V2WNb2C5 (R-3m), (0001) biaxial strain, ε = -2%; PBEsol; strain component in the direction normal to (0001): 1.849 %